Q: What does DD-r2SCAN give for a substitutional copper impurity at the germanium site (Cu_Ge) in rutile germanium dioxide (space group P4₂/mnm, no. 136) (global-minimum configuration found for each charge state) (remark: not checked against measurements)?
A: The transition level ε(1−/2−) measured from the VBM is 3.32 eV, the rate of change with pressure of ET − EV for the (-1/-2) level is 34 meV/GPa and the pressure coefficient of the energy separation from the (-1/-2) level up to the CBM is 18 meV/GPa.

Q: What does r²SCAN give for a substitutional fluorine impurity at the oxygen site (F_O) in C-type scandium oxide (global-minimum configuration found for each charge state) (remark: not checked against measurements)?
A: The relaxation volume in charge state 0 is 3.6 Å^3.

Task: estimate the LAK on r2SCAN geometries result for an O atom (bonded to 2 In and 1 Ga at 1.83 to 2.14 Å) in a-InGaZnO (In:Ga:Zn = 10:1:1) (no defects, quench #4) (remark: such values missed their lab check; a learned potential made the glass).
Answer: ¹⁷O NMR quadrupolar coupling parameter C_Q 4.93 MHz

Task: estimate the HSE result for the hydrogen-hydrogen pair (Hᵢ–Hᵢ) in cubic yttrium oxide (global-minimum configuration found for each charge state) (remark: not checked against measurements).
Answer: relaxation volume in charge state 0 5.4 Å^3, (dE_f/dε_∥)_min over orientations, (001) biaxial strain, tension positive, q = 0 -69 meV/%, biaxial strain coefficient of the defect formation energy ((001) plane, tensile positive), highest value over all orientations, charge state 0 -16 meV/%, strain derivative of the defect formation energy for uniaxial stress along [110] (tensile strain positive), charge state 0, minimum over defect orientations -46 meV/% and strain sensitivity of the defect formation energy under [110] uniaxial tensile stress, signed maximum over orientations (q = 0) -1 meV/%

Task: estimate the r2SCAN+rVV10 result for adsorption structure of O₃ on bare, non-hydroxylated α-MoO₃(010) (molecular adsorption, coverage 0.77 nm⁻²).
Answer: E_def,surf 0.02 eV, deformation energy of the adsorbate 0.00 eV, interaction energy of the deformed adsorbate and surface -0.28 eV, nonlocal correlation contribution to the adsorption energy (dispersion) -0.15 eV, ΔZPE of adsorption 0.03 eV and top harmonic vibrational wavenumber of the adsorbate 1240 1/cm

Task: estimate the HSE06 on r2SCAN geometries result for an O atom (neighbours Zn at 2.00 Å (which has 4 O), In at 2.08 Å (4 O), In at 2.17 Å (5 O), In at 2.31 Å (6 O); 2.79 Å from the defect) at an O vacancy (charge +1; the missing O was bonded to 3 In; nearest metals In at 1.9 Å, In at 2.1 Å, In at 2.2 Å, Zn at 3.5 Å and Zn at 3.6 Å) in amorphous ternary oxide containing indium and zinc in a mole ratio of 2 to 1 (remark: a learned potential made the glass; the structure isn't a minimum in HSE06; it may ionize in a larger cell; this form is never the stable one in HSE06).
Answer: s contribution to the local spin moment in the PAW sphere 0.006 electrons and np↑ − np↓ within the atomic PAW sphere 0.044 electrons

Q: What does r²SCAN give for oxygen vacancy near the a-SiO₂/a-InGaZnO₄ interface (model 2) (1.8 Å into the amorphous SiO2 from interface 1, total charge 0, reaction: Si-Si + HF → Si-F + H-Si) (remark: one path at one site in one model; may include a change elsewhere in the stack; the reactants have a lower arrangement; not checked against measurements)?
A: The forward barrier height is 0.99 eV and the ΔE = E_final − E_initial is -2.86 eV.

Q: What does PBEsol ΔSCF on r2SCAN+rVV10 geometries give for a Sn atom (in C6H18N3Sn; bonded to 3 N, and to Ru of the surface) of reacted Sn(NMe2)4 (split into C6H18N3Sn (on Ru) and C2H7N (with H from the slab, with no bond to the surface)) on Ru(0001) with 1 ML of H in fcc sites (θ = 0.99 nm⁻²) (remark: its lab check passed, but had no case like this; its calibration, in a metal, may not carry over; other products may be lower)?
A: The binding energy Eb of the tin 3d5/2 level with respect to the Fermi energy after calibration to one experimental line is 485.16 eV.

Task: estimate the DD-r2SCAN result for interstitial C in β-Ga2O3 (space group C2/m) (net spin 1 μB at charge +3 and 0 μB at charge +2, in a metastable form at charge +3) (remark: one charge is never the lowest (negative U); such values missed their lab check).
Answer: vertical photoluminescence energy for electron capture at charge +3 1.36 eV

Q: What does ωB97M-V//ωB97X-D3(BJ) give for the gas-phase dissociation Rh(NH2)(chd) → Rh(chd) + NH2 (chd: 1,3-cyclohexadiene) (remark: not checked against measurements)?
A: The bond dissociation energy (BDE) at 0 K is 3.40 eV.

Task: estimate the rev-vdW-DF2 result for N-N bond scission in adsorbed N₂ to give 2 N* on Mo(110) precovered by 10.7 F nm⁻² (1.12 nm² surface supercell) (remark: the layer has a lower arrangement that the search missed; the layer rearranges into a higher form than its reference, and a lower one may exist).
Answer: breaking N–N bond length in the transition state 1.86 Å, magnitude of the imaginary frequency at the transition state in the rigid-slab approximation 549 1/cm, Q_ads^TS (Bader, net) -1.72 e and ZPE difference between transition state and initial state -0.05 eV

Q: What does r²SCAN give for an In atom (bonded to 5 O; 3.09 Å from the defect) at interstitial H (charge -1; as a hydroxyl; nearest metals In at 2.5 Å, In at 2.7 Å, Zn at 2.8 Å, In at 2.8 Å and In at 3.1 Å) in low-density non-crystalline InGaZnO₄ (mass density 5.24 g/cm³) (remark: such values missed their lab check, which had only other elements; a learned potential made the glass; metals trap two of the electrons, and in HSE06 such forms are almost never as stable as charge +1; includes a lasting rearrangement of the glass)?
A: The C_Q(¹¹⁵In) is 213 MHz and the electric-field-gradient (EFG) asymmetry η is 0.35.

Task: estimate the PBE0-D4//rev-vdW-DF2 result for solid W(C10H9)(allyl)(CO)2 (C10H9 has SMILES Cc1cc2cccc[c-]2c1) (molecular crystal, space group P21/c, Z = 4 in the primitive cell, hypothetical structure based on the Mo analogue) (remark: the same calculation in rev-vdW-DF2 missed its lab check on differences between like compounds).
Answer: energy of sublimation in the static-lattice approximation 107.5 kJ/mol, sublimation enthalpy at 298 K, estimated as the static lattice energy magnitude minus 2RT 102.6 kJ/mol and static sublimation energy (D4 dispersion term only) 109.9 kJ/mol

Task: estimate the r²SCAN result for interstitial Fe in 4H-SiC (space group P63mc) (4H polytype, neutral, 2 unpaired electrons) (remark: rough, as an atom is too loosely held to be harmonic).
Answer: Fe–C stretching force constant for the nearest C atom 11.5 eV/Å², bond-stretching force constant between iron and its 2nd closest carbon atom 8.8 eV/Å², Fe–C stretching force constant for the 3rd to 4th nearest C atoms 11.4 eV/Å², Fe–Si stretching force constant for the 2 nearest Si neighbors 8.2 eV/Å², Fe–Si bond-stretching force constant k (3rd closest Si atom) 4.8 eV/Å² and bond-stretching force constant k between Fe and its 4th closest Si atom 7.1 eV/Å²

Q: What does r2SCAN+rVV10 give for (In, Mo) co-doped anatase TiO₂ (2 In_Ti + 1 Mo_Ti in 8 f.u.) (energetically preferred among sampled configurations, mechanically free, P1 structure) (remark: not checked against measurements)?
A: The mean distance between titanium and its coordinating neighbours is 1.939 Å, the shortest bond distance involving titanium is 1.839 Å, the ECoN(Ti) is 5.7, the largest deviation of Ti from its ideal lattice site is 0.33 Å, the mean distance between indium and its coordinating neighbours is 2.132 Å and the shortest bond distance involving indium is 2.048 Å.

Task: estimate the GGA-PBEsol result for Y-substituted SrHfO₃ perovskite (2 Y replacing Hf, 1 O vacancy, 8-f.u. cell) (min-energy config. found, stress = 0, SG Pm, axes apc ≤ bpc ≤ cpc) (remark: the same calculation in r2SCAN+rVV10 missed its lab check).
Answer: soft-mode frequency (E ∥ a) 64 1/cm, frequency of the b-polarised soft phonon 218 1/cm, c-axis soft-mode frequency 131 1/cm, a-axis soft-mode contribution normalized to the a-axis ionic dielectric constant 0.20, b-axis soft-mode contribution normalized to the b-axis ionic dielectric constant 0.13 and soft-mode fraction of the ionic dielectric tensor component ε_ion,cc 0.11

Task: estimate the r2SCAN on HSE06 geometries result for titanium at an interstitial site (Tiᵢ) in diamond cubic silicon (charge +1, spin 3/2, about Td symmetry, nucleus: Si with 4 Si at 2.36 Å, 6.1 Å from the atom with the most spin, mean of 24 alike) (remark: the isotropic part lacks core polarization).
Answer: isotropic hyperfine constant a(²⁹Si) -2.01 MHz and axial spin-dipolar term b of the ²⁹Si A-tensor (A∥ = a_iso + 2b) -0.24 MHz

Task: estimate the HSE result for nitrogen at an interstitial site (Nᵢ) in polar orthorhombic zirconia (chemical potentials referenced to the elemental phases) (remark: a lower state may be missing; not checked against measurements).
Answer: formation energy E_f of the defect with charge -3 for a Fermi level at the top of the valence band 14.47 eV

Task: estimate the r2SCAN+rVV10 result for Pca2₁ Hf₀.₅Zr₀.₅O₂ with 6.25% Ce on the cation sites ((001) film, biaxial strain ε = -3%, one quasi-random cation arrangement in a Hf₁₅Zr₁₅Ce₂O₆₄ cell) (remark: not checked against measurements).
Answer: average clamped static dielectric constant 22.1, static relative permittivity εr along the film normal at constant strain 24.6, mean optical dielectric constant 5.05, clamped static relative permittivity along a (long axis) 19.1, strain-clamped static dielectric constant εbb 22.6 and εc at fixed strain (static, polar axis) 24.6

Task: estimate the ωB97M-V//ωB97X-D3(BJ) result for the gas-phase dissociative electron attachment e⁻ + BCl2(OtBu) → BCl(OtBu) + Cl⁻ (remark: not checked against measurements).
Answer: thermochemical threshold Eth(0 K) 1.57 eV

Task: estimate the PBEsol + Kubo-Greenwood result for chemical (antisite) disorder in Re-Al compound Re₂Al (space group I4/mmm, no. 139) (degree of long-range order η = 0.74, 1 for perfect order, 0 for a random alloy, no lattice vibrations, isotropic average) (remark: not checked against measurements; a cell changed shape, which a film might not allow).
Answer: residual (zero-temperature) resistivity 205 μΩ·cm

Q: What does RPBE ΔSCF on r2SCAN+rVV10 geometries give for a C atom (bonded to 2 H and 2 C; 2.5 Å above the adsorbate-free surface's top heavy atom) of intact adsorbed Ru(EtCp)2 on Ir(111), with a quarter layer of O in fcc hollows (2×2) (coverage 0.98 per nm²) (remark: not checked against measurements; partly dissociated, with a bond stretched by over 18%; the hole is probably overscreened in this small cell)?
A: The core-level C 1s binding-energy shift (relative to C bonded to 2 H and 2 C in gaseous Ru(EtCp)2, after adding the adsorbate-free surface's work function) is -0.07 eV.

Task: estimate the ωB97M-V/SMD//B3LYP-D4 with no outer waters result for the exchange reaction HF + [CrO₃(OH)]⁻ ⇌ H₂O + [CrO₃F]⁻ in aq. solution (remark: not checked against measurements, and ωB97M-V/SMD's mean absolute error on binding constants is 8.1 log units).
Answer: log Keq at 25 °C 5.5 and standard Gibbs free energy of reaction at 25 °C -31.3 kJ/mol

Q: What does r2SCAN-D4/SMD//B3LYP-D4 with 12 explicit outer waters give for the deprotonation of aqueous [VOF₂(OH)(H₂O)₂] to give [VO₂F₂]⁻, 2 H₂O and H⁺ (remark: the same calculation in ωB97M-V/SMD missed its lab check; the method's mean absolute error on like measurements is 2.6 log units; a species may have a lower form)?
A: The dissociation constant (pKa, 25 °C) is 0.1.

Task: estimate the ωB97M-V//ωB97X-D3(BJ) result for the gas-phase dissociation EtSH⁻ (in loosely held pieces) → CH2CH2SH + H⁻ (parent molecule: ethanethiol) (remark: not checked against measurements; the ion is at best metastable).
Answer: ΔE of dissociation at 0 K 2.81 eV

Task: estimate the a collision-limit estimate on r2SCAN-D4//PBE0-D3(BJ) result for the gas-phase reaction AlBr3(PH3) → AlBr3 + PH3 (remark: not checked against measurements).
Answer: upper-limit estimate of log10(k∞ / s⁻¹) at T = 200 °C 8.7, upper-limit estimate of log10(k∞ / s⁻¹) at T = 300 °C 10.2 and upper-limit estimate of log10(k∞ / s⁻¹) at T = 400 °C 11.3

Task: estimate the r²SCAN result for wurtzite GaN with Nd on 4.17% of the cation sites (stress-free, one quasi-random Ga46Nd2N48 cell, lowest unconstrained path found for polarization reversal in 48 formula units) (remark: not checked against measurements).
Answer: barrier height for polarization switching 103.7 meV per formula unit

Q: What does r2SCAN+rVV10 on r2SCAN geometries give for Ru interstitial in a-LaAlO₃ (+3 charge state, Fermi level at the middle of the gap, averaged over supercells using the most stable site in each) (remark: not checked against measurements; a learned potential made the glass)?
A: The insertion energy relative to bulk Ru is 3.03 eV and the dissolution energy with respect to a free Ru atom is -3.64 eV.

Q: What does r2SCAN+rVV10//rev-vdW-DF2 give for solid Ti(C16H34N2O2)(OiPr)2 (C16H34N2O2 has SMILES CN(CCN(C)CC([O-])C(C)(C)C)CC([O-])C(C)(C)C) (molecular solid, P-1, 2 f.u. per primitive cell) (remark: the same calculation in rev-vdW-DF2 missed its lab check on differences between like compounds)?
A: The energy of sublimation in the static-lattice approximation is 143.3 kJ/mol and the sublimation enthalpy at 298 K, estimated as the static lattice energy magnitude minus 2RT is 138.3 kJ/mol.

Q: What does ωB97M-V//ωB97X-D3(BJ) give for the gas-phase dissociation HfCl2(OMe)⁻ → HfCl2 + OCH3⁻ (remark: not checked against measurements)?
A: The ΔE of dissociation at 0 K is 4.56 eV.

Task: estimate the scalar-relativistic LDA result for an isolated neutral I–Hg atom pair (collision: head-on, energy: CM frame, electronic state: lowest found) (remark: not checked against measurements).
Answer: minimum internuclear distance at a collision energy of 1000 eV 0.778 Å and minimum internuclear distance at a collision energy of 3000 eV 0.572 Å

Q: What does r2SCAN-D4//ωB97X-D3(BJ) give for bond scission in a free PCl₂(SH) molecule to form PCl₂ and SH (remark: not checked against measurements)?
A: The bond dissociation energy (BDE) at 0 K is 2.54 eV.